DFT results

## orthorhombic AlGa2Sc6 [Immm, no. 71]
r2SCAN results
formation enthalpy: -0.47 eV/atom

## orthorhombic Sr2OBr2 [Ibam, no. 72]
r2SCAN+rVV10 results
formation enthalpy: -2.70 eV/atom